1. Ba₄Be₄Ge₁₉(211) (I4̄3m, cubic): r²SCAN E_surf 0.9 J/m2
2. Pb₇Al₁₆CrSe₁₆S₁₆ (P2, monoclinic): HSEsol calculated band-gap energy 2.6 eV
3. Na2SiO3 (Cmc21): r²SCAN Wulff-shape surface energy Σγ_hkl A_hkl/ΣA_hkl 0.77 J/m2, Wulff area ratio A_{hkl}/A_total for the dominant form 43 %, flatness of the Wulff construction 1.78, formation energy ΔEf for a 5 nm crystallite -2.468 eV atom⁻¹
4. Li2CdTiTe4 (I-42m): HSE06 calculated smallest direct gap 1.99 eV
5. KLaCu2Sb2S6 (Pmn21): r²SCAN magnetic moment 0.0 μB per atom
6. NdBe₂BN₃H (P6̄2c, hexagonal): r²SCAN heat of formation -1.1 eV atom⁻¹
7. ZrNi₂Zn₃(011) (Imm2, orthorhombic), nonmagnetic calculation: r²SCAN E_surf 1.7 J/m2
8. Mg₄CoV₃P₁₆O₄₈ (P1, triclinic): r2SCAN+U shear modulus μ 44 GPa, Young modulus 109 GPa
9. CaLaAlGeTe₂ (R3̄m, rhombohedral): r2SCAN+rVV10 heat of formation -1.2 eV atom⁻¹
10. Sc₂Hf₃B₂C₄ (Cmcm, orthorhombic): r²SCAN bulk modulus 193 GPa
11. Ca₃N₂ (P1̄, triclinic): r²SCAN bulk modulus 52 GPa
12. Gd₃Al₅O₁₂ (Ia3̄d, cubic): r²SCAN (remark: the magnetic order is undecided) maximum on-site magnetic moment 6.87 Bohr magnetons, μ_0M_s 0.00 T, magnetic energy difference ΔE = E_other − EFM (lowest-energy other order) -1 meV per magnetic atom